| Crystal | Symmetry | Theory | Result |
|---|---|---|---|
| calcium zirconate | R-3c, No. 167 | r²SCAN | field gradient Vzz (Ca) 5.05 ×10²¹ V/m²; field gradient's asymmetry (Ca) 0.00; quadrupole coupling size (Ca) 4.98 MHz; highest NQR line (Ca) 1.07 MHz; field gradient Vzz (Zr) 3.16 ×10²¹ V/m²; field gradient's asymmetry (Zr) 0.00 |
| Na3Sc2SbS6 | C2/m, No. 12 | r²SCAN | field gradient Vzz (Sc) 0.47 ×10²¹ V/m²; field gradient's asymmetry (Sc) 0.05; quadrupole coupling size (Sc) 2.48 MHz; highest NQR line (Sc) 0.531 MHz; field gradient Vzz (Sb) -2.46 ×10²¹ V/m²; field gradient's asymmetry (Sb) 0.10 |